Simulation summary

Crystal  Symmetry  Case  Method  Result  measured
HfZrO₄  P2/c  -  PBEsol  crystal density 6.602 g/cc; mean NN distance 2.052 angstrom; unit-cell parameter a 5.639 angstrom; cell parameter along the b axis 5.639 angstrom; cell length c 5.984 angstrom; lattice parameter β (conventional cell) 118.1 deg  -
GeNbCSn  P3m1  -  r2SCAN  crystal density 6.621 g/cc; mean NN distance 2.223 angstrom; unit-cell parameter a 3.384 angstrom; cell length c 7.494 angstrom; average distance from the Nb site to its first coordination shell 2.036 angstrom  -
Rb₂CdSeSO₆  R3̄m  R3̄m ordering, 100% unlike pairs  PBEsol  crystal density 4.505 g/cc; mean NN distance 1.940 angstrom; unit-cell parameter a 5.657 angstrom; cell length c 39.13 angstrom  -
MnPb  Pm3̄m  -  PBEsol  crystal density 10.53 g/cc; mean NN distance 2.994 angstrom; unit-cell parameter a 3.457 angstrom; average of the 8 shortest interatomic distances from the Mn site 2.994 angstrom  -
LuYAl₂O₆  Fm3̄m  -  PBEsol  crystal density 7.021 g/cc; mean NN distance 1.980 angstrom; unit-cell parameter a 7.315 angstrom; average of the 12 shortest interatomic distances from the Lu site 2.586 angstrom  -
PbHf₂SiO₈  P2  -  PBE  crystal density 8.602 g/cc; mean NN distance 1.928 angstrom; unit-cell parameter a 4.744 angstrom; cell parameter along the b axis 5.685 angstrom; cell length c 5.158 angstrom; lattice parameter β (conventional cell) 91.87 deg  -
Ag₂NiSn  F4̄3m  ε_[001] = -1%, uniaxial  PBEsol  crystal density 10.17 g/cc; mean NN distance 2.752 angstrom; smallest first-neighbour distance of tin 2.752 angstrom; maximum first-shell bond length around tin 2.752 angstrom; mean lateral strain ε_lat 0.476 %  -
rock-salt HfB  Fm3̄m  -  PBE  crystal density 11.07 g/cc; mean NN distance 2.422 angstrom; unit-cell parameter a 4.843 angstrom; average of the 6 shortest interatomic distances from the B site 2.422 angstrom  density 12.8 g/cm³ (cubic B1, theoretical, from lattice), a = 4.62 Å (NaCl type (B1), phase has wide homogeneity range, X-ray diffraction)
PdPb₂Zn  Pmm2  -  PBEsol  crystal density 10.80 g/cc; mean NN distance 2.741 angstrom; unit-cell parameter a 3.477 angstrom; cell parameter along the b axis 4.240 angstrom; cell length c 6.116 angstrom; average of the 12 shortest interatomic distances from the Pb site 3.295 angstrom  -
Sc4In3N7  R-3m  R-3m order with 29% unlike pairs  PBE  crystal density 6.063 g/cc; mean NN distance 2.285 angstrom; unit-cell parameter a 3.265 angstrom; cell length c 55.40 angstrom  -
Fe  Fm3̄m  -  PBEsol  crystal density 9.356 g/cc; mean NN distance 2.411 angstrom; unit-cell parameter a 3.410 angstrom; smallest separation between any iron atom and another atom 2.411 angstrom  a = 3.59 Å (fcc, metastable fcc phase); Fe (Im-3m): density 7870 kg/m³ (at STP)
ZnGeO2  Cmc21  -  rev-vdW-DF2  crystal density 5.927 g/cc; mean NN distance 1.910 angstrom; unit-cell parameter a 4.299 angstrom; cell parameter along the b axis 4.757 angstrom; cell length c 9.316 angstrom; average of the 4 shortest interatomic distances from the Zn site 2.143 angstrom  -